Calculated properties

aqueous conversion of [Cu(C6H5N3)2(H2O)2]⁺ (tetrahedral, singlet, ligand bound by 2 ring N, protonated at ring N ×2) to [Cu(C6H5N3)2(H2O)]⁺ (T-shaped, singlet, ligand bound by 2 ring N, protonated at ring N ×2), balanced by liquid water; ligand, in any protonation state: benzotriazole / ωB97M-V/SMD//B3LYP-D4 with 12 explicit outer waters and a learned potential's vibrations (remark: not checked against measurements; unsure by about 10 kJ/mol) / standard Gibbs energy change at 25 °C 10.0 kJ/mol
aqueous conversion of [Te(C4H4O6)(OH)2] (seesaw, singlet, ligand bound by 1 alcohol O and 1 carboxyl O, protonated at alcohol O and carboxyl O) to [Te(C4H4O6)(OH)2(H2O)] (square pyramidal, singlet, ligand bound by 1 alcohol O and 1 carboxyl O, protonated at alcohol O and carboxyl O), balanced by liquid water; ligand, in any protonation state: L-tartrate / LC-ωPBE-D3(BJ)/SMD//B3LYP-D4 with no outer waters (remark: not checked against measurements) / standard Gibbs energy change at 25 °C 13.1 kJ/mol
aqueous conversion of [Cd(C2H3O2)(OH)(H2O)3] (distorted trigonal bipyramidal, singlet, ligand bound by 1 carboxyl O) to [Cd(C2H3O2)(OH)(H2O)2] (trigonal bipyramidal, singlet, ligand bound by 2 carboxyl O), balanced by liquid water; ligand, in any protonation state: acetate / LC-ωPBE-D3(BJ)/SMD//B3LYP-D4 with no outer waters (remark: not checked against measurements) / standard Gibbs energy change at 25 °C -8.7 kJ/mol
the aqueous conversion of [Ni(HO2)(H2O2)(O2)(H2O)3] (octahedral, quartet, ligand bound by 2 O and 1 OH, protonated at O ×2 and coordinated O) to [Ni(HO2)(H2O2)(O2)(H2O)2] (octahedral, doublet, ligand bound by 3 O and 1 OH, protonated at O ×2 and coordinated O), balanced by liquid water; ligand, in any protonation state: peroxide / r2SCAN-D4/SMD//B3LYP-D4 with no outer waters (remark: not checked against measurements; a ligand is largely a radical, so the oxidation state is only formal) / standard Gibbs energy change at 25 °C 23.5 kJ/mol